Calculated properties

compound  space group  functional  mixing energy relative to In3AlSb4 and In3AlAs4 in the Amm2 structure [meV atom⁻¹]
ordered In0.75Al0.25Sb0.5As0.5  Amm2, no. 38  DFT-r2SCAN  29.52